adsorbate-free GaN(101̄0), band of the antisymmetric Ga-N stretch of N bonded to three Ga and Hf (the 3rd highest in wavenumber of 3 such; one mode per cell) at the reacting site after the step HfCl4 → HfCl3* + Cl*, 1.0 nm² cell / PBEsol (remark: the product may have lower forms; less sure, as it couples to atoms that were held) / band position (harmonic approximation): 537 cm⁻¹
alpha-aluminium oxide, Na-on-Al substitution (Na_Al), charge -1, spin 1/2, about C1 symmetry, nucleus: Al with 6 O at 1.78 to 2.03 Å, 1.96 Å from the atom with the most spin / HSE06 (remark: the isotropic part lacks core polarization) / ²⁷Al principal hyperfine constant Aii (smallest in magnitude): -13.2 MHz / aluminum-27 A-tensor principal value ranked second by magnitude: -15.5 MHz / aluminum-27 A-tensor principal value with the largest magnitude: -16.1 MHz
otherwise H-terminated C(111) diamond surface, reaction CH3* + H* → CH4(g) (recombinative desorption) at two neighbouring top atoms (C-CH3 and C-H), 0.88 nm² cell / HSE06-D3(BJ)//r2SCAN+rVV10 (remark: its k-points omit Γ, so the gap may be too wide) / calculated electronic gap of the thin slab model with its surface states prior to the reaction step: 3.72 eV / E_HOMO (slab, vs. vacuum, before reaction): -4.36 eV / vacuum-aligned lowest empty level of the slab before the surface reaction: -0.65 eV / calculated thin-slab band gap with surface states for the activated complex: 2.60 eV / calculated thin-slab band gap including surface states after the reaction and removal of any gaseous product: 2.77 eV / E_HOMO (slab, vs. vacuum, after reaction, any gas product removed): -4.35 eV
S migration along the hcp Ru (101̄1)[12̄10] symmetric tilt GB / PBEsol (remark: the same calculation in r2SCAN missed its lab check) / migration barrier of the S_Ru–V_Ru complex in the [12̄10] direction: 2.13 eV / migration barrier of the S_Ru–V_Ru complex in the [101̄2̄] direction: 2.77 eV / migration energy of the S interstitial or interstitialcy along [12̄10]: 1.18 eV / migration energy of the S interstitial or interstitialcy along [101̄2̄]: 2.74 eV